Within PET-OMAD-S (machine-learned potential), a neutral Pt antisite on the Mg site (next to 7 Pt and 1 Rh) in Mg3 Pt2 Rh1 [No. 164] (vs. pure elements, 48 atoms/cell) is found to have a defect formation energy of 1.55 eV. Within vdW-DF2, a neutral Ru vacancy in RuNi6Cu [P4/mmm] (32-atom cell, from the pure elements) (remark: doubtful: it includes the strain energy of another functional's geometry) is found to have a defect formation energy of -0.57 eV. A neutral Mg vacancy in Ba2Mg2Sb2O [P63/mmc] (42-atom cell, from the pure elements) was studied in SevenNet-l3i5 (machine-learned potential), where its defect formation energy equals 1.13 eV. Within PET-OMat-S (machine-learned potential), the neutral vanadium vacancy in Al1 Rh9 V2 [No. 123] (vs. pure elements, 48 atoms/cell) is found to have a defect formation energy of 3.51 eV. A neutral Sb antisite on the Au site in Au2 Ga2 Sb1 [No. 194] (vs. pure elements, 30 atoms/cell) was studied in LDA (remark: doubtful: it includes the strain energy of another functional's geometry), where its defect formation energy equals 0.62 eV. Within PET-MAD-S 1.6 (machine-learned potential), the neutral Zr vacancy in N1 Zn1 Zr2 [No. 194] (vs. pure elements, 32 atoms/cell) is found to have a defect formation energy of 3.28 eV. A neutral Ru vacancy in Ti2MoRu [P4/mmm] (32-atom cell, from the pure elements) was studied in PET-OMat-S (machine-learned potential), where its defect formation energy equals 3.11 eV. Within HSE06, a neutral Sc vacancy (next to 2 As, 3 Bi and 1 P) in Sc4PAsBi2 [P2/m] (32-atom cell, from the pure elements) (remark: doubtful: it includes the strain energy of another functional's geometry) is found to have a defect formation energy of 3.62 eV. The neutral Si vacancy (site 1 of 8) in Ge3 Si8 Sn5 [No. 1] (vs. pure elements, 32 atoms/cell) was studied in LDA (remark: doubtful: it includes the strain energy of another functional's geometry), where its defect formation energy equals 1.96 eV. The neutral Ag vacancy in Ag3 La1 Zn2 [No. 191] (vs. pure elements, 36 atoms/cell) was studied in r²SCAN+SOC (remark: doubtful: it includes the strain energy of another functional's geometry), where its defect formation energy equals 1.02 eV. Within PET-MAD-S 1.6 (machine-learned potential), the neutral Sr vacancy in Au1 Ca2 Sr1 [No. 123] (vs. pure elements, 32 atoms/cell) is found to have a defect formation energy of 0.39 eV. A neutral Li interstitial defect in O6 Ru1 Sc1 Sr2 [No. 148] (vs. pure elements, 30 atoms/cell) was studied in PBEsol (remark: not the ground state), where its defect formation energy equals -0.51 eV. A neutral N interstitial defect in Au8 Cu1 Ge2 [No. 12] (vs. pure elements, 33 atoms/cell) was studied in r²SCAN+SOC (remark: doubtful: it includes the strain energy of another functional's geometry), where its defect formation energy equals 1.96 eV. The neutral I vacancy (site 4 of 4) in Al1 I4 Tl1 [No. 14] (vs. pure elements, 24 atoms/cell) was studied in HSE06, where its defect formation energy equals 2.65 eV. A neutral Ba-on-Mg antisite in Ba2Mg3Al [R-3m] (24-atom cell, from the pure elements) was studied in LAK (remark: doubtful: it includes the strain energy of another functional's geometry), where its defect formation energy equals 0.77 eV. The neutral Sr vacancy in La1 O6 Sb1 Sr2 [No. 14] (vs. pure elements, 40 atoms/cell) was studied in r²SCAN+rVV10, where its defect formation energy equals 9.38 eV.